DFT results

Task: estimate the TASK result for a Si dangling bond (backed by three C) with added S near the interface of nitrided SiO2 on the polar faces of 4H-SiC (0.7 Å into the 4H-SiC from interface 1, the Si face, (0001), of 4H-SiC against nitrided SiO2) (remark: one site in one model; shallow levels aren't counted; a lower structure may be missing; its depth differs with its charge).
Answer: lowest-formation-energy charge state with the Fermi level at the valence band edge of 4H-SiC 0.00 e and stable defect charge in the n-type limit (EF = E_CBM) of 4H-SiC -1 e